Computed values

Compound  Space group  Case  Theory  Remark  Result
Ge-doped polar orthorhombic Hf$_{0.5}$Zr$_{0.5}$O$_{2}$ (Pca2₁) with Ge on 6.25% of cation sites  -  (111) film, 0% biaxial strain, Hf$_{15}$Zr$_{15}$Ge$_{2}$O$_{64}$ SQS cell, homogeneous polarization switching via the tetragonal phase  r2SCAN+rVV10  -  volume per cation at the transition state 33.58 Å³; theoretical bandgap energy (at the transition state) 4.59 eV
the gas-phase dissociation BCl(NH3) → BCl + NH3  -  -  PBE0-D3(BJ)//ωB97X-D3(BJ)  not checked against measurements  BDE at 0 K 0.38 eV
zinc-blende InP  F-43m  interstitial W  HSE06  a lower state may be missing; a charge may not be stable; a further charge may be stable; this method missed its lab check  highest stable charge state 4 e
α-cristobalite SiO2(101) with 4.9 single silanols per nm²  -  reaction O-HfBr3* + H2O → O-HfBr2(OH)* + HBr (co-reactant's ligand exchange; following O-H* + HfBr4 → O-HfBr3* + HBr; the grafted Hf is bonded to one O and one OH of the surface), 1.63 nm² cell  rev-vdW-DF2//r2SCAN+rVV10  r2SCAN+rVV10 missed its lab check on barriers  activation barrier from the adsorbed state 0.95 eV; transition state energy with respect to the isolated reactants 0.04 eV; reverse activation barrier measured from the adsorbed final state 0.02 eV; ΔE‡_overall, largest rise from any state to a subsequent one, desorption step included 1.10 eV
2H-aluminum nitride  -  C at an interstitial site, -2 charge state, excluding phonon scattering by free carriers, isotropic average  HSE06 (partly with r2SCAN force constants) + T-matrix and Boltzmann transport  the same calculation in r2SCAN missed its lab check on dopants that give free carriers; the defect's scattering is probably a little low; from a small supercell, whose images affect the defect strongly  defect density required to reduce the lattice thermal conductivity by 10% at 300 K 4.5e+18 cm⁻³; defect density required to reduce the lattice thermal conductivity by 50% at 300 K 6e+19 cm⁻³
reaction Ru(C2H5)Cp(CO)2* + O* → Ru(CH3CH)Cp(CO)2* + OH* on Ru(0001) precovered with 5.0 O per nm²  -  lateral cell area: 1.59 nm²  RPBE//rev-vdW-DF2  the clean surface's cell may differ in width  change in transition-state energy from the clean surface, with both energies relative to the gas 1.08 eV
the reaction Al(CH3)(Cp)* → Al(CH3)* + (Cp)* on Al/Sc-terminated Al3Sc(111)  -  -  RPBE//rev-vdW-DF2  this method puts whole depositions too far uphill  ΔE of reaction with adsorbates at infinite separation -0.93 eV
zincblende zinc sulphide  -  O diffusing interstitially, path: the lowest for long-range travel, charge -2  PBEsol  not checked against measurements  ΔP$_{min}$, lowest principal value of the transition-state elastic dipole tensor less the orientational average of the ground-state one (P > 0 for expansion) -10.0 eV; second-largest eigenvalue of the migration dipole tensor P$_{sad}$ − ⟨P$_{gs}$⟩, ground state averaged over its orientations, positive sign for dilation -7.3 eV; maximum eigenvalue of the elastic dipole difference P$_{saddle}$ − ⟨P$_{gs}$⟩, with ⟨ ⟩ the average over orientations (positive = expansive) 4.3 eV